Calculated properties

Mo2Cr3C2 (C2/m) | SevenNet-l3i5 (machine-learned potential) | formation energy: -0.14 eV per atom